Computed values

Q: What does r²SCAN give for the (10-11) surface of Nb2O3 in No. 167?
A: The work function is 3.34 eV.

Task: estimate the r2SCAN+rVV10 result for Cu3SF in No. 159.
Answer: density 5.77 g/cm³, energy above competing phases 74 meV/atom and cohesive energy 3.89 eV/atom

Q: What does r2SCAN+DMFT at 600 K with a fixed double counting, paramagnetic give for ZrNb3Fe6Ga2 in P3m1 (double counting: fixed, bands: r2scan, kelvin: 600)?
A: The paramagnet's gap by DMFT is 0.0 eV, the paramagnet's largest lasting local moment along one axis by DMFT is 1.08 μB and the largest instantaneous local moment along one axis by DMFT is 2.04 μB.

Q: What does r2SCAN+rVV10 give for Se2S in No. 5?
A: The calculated band gap is 1.45 eV.

Q: What does r2SCAN+U give for NiCr2ZrO6 in Pc?
A: The volume is 10.1 Å³/atom.

Q: What does r²SCAN give for Sc2Fe3Si3 in No. 65?
A: The density is 4.79 g/cm³, the energy above competing phases is 40 meV/atom, the cohesive energy is 5.05 eV/atom and the states at Fermi level is 0.46 per eV per atom.

Q: What does HSE06+D3 give for MoP2S2 in No. 156 (remark: relaxed again to a c axis 6% shorter than its try's)?
A: The bulk modulus in HSE06 is 56 GPa, the shear modulus in HSE06 is 41 GPa and the Young's modulus in HSE06 is 100 GPa.

Task: estimate the r2SCAN+rVV10 result for the (001) surface of Cd2PF in I41/amd.
Answer: surface energy 0.37 J/m2

Q: What does r²SCAN give for YHf3N3 in No. 166?
A: The volume is 14.0 Å³/atom.

Q: What does r2SCAN+rVV10 give for BiP2O6F in No. 14?
A: The formation energy is -2.25 eV/atom.

Task: estimate the r²SCAN result for Ca2LuY2Co5C5 in No. 47.
Answer: largest atomic moment 1.62 μB, magnetisation 0.00 T, size of the spin polarisation at Fermi level 0.00 % and lead of parallel spins over the best other order -68 meV per magnetic atom

Q: What does r2SCAN+rVV10 give for Fr6Te2S in No. 62?
A: The density is 6.10 g/cm³ and the energy above competing phases is 10 meV/atom.

Task: estimate the r²SCAN result for SrY3HfN5 in No. 12.
Answer: calculated band gap 0.60 eV

Task: estimate the r²SCAN result for Mo5As4 in I4/m.
Answer: volume 16.9 Å³/atom

Task: estimate the r2SCAN+rVV10 result for B4O5S in No. 5.
Answer: net magnetic moment 0.00 μB/atom

Q: What does G₀W₀@HSE06 give for Si3O6I in No. 166?
A: The least direct gap by G0W0 from HSE06 is 5.33 eV and the excess of the least direct gap over the band gap by G0W0 from HSE06 is 0.00 eV.